First-principles data

formula; symmetry; system; method; work function [eV]
HfTi2Al5; I4/mmm, #139; (114) face; r²SCAN; 4.4
Tb2Ni2In; Cmmm; (010) surface, no spin; r²SCAN; 4.3
CeIn3; Pm-3m, #221; (111) face; r²SCAN; 3.7
Y3CoRh; P21/m; (100) surface; r²SCAN; 3.2
L10 PtZn; -; (102) face; r²SCAN; 4.7
Co3GaGe2; P6/mmm, #191; (20-21) face; r²SCAN; 4.6
BaAu3In3; Pmmn, #59; (100) face; r2SCAN+rVV10; 3.8
La5In2; C2/c; (11-3) surface; r²SCAN; 3.1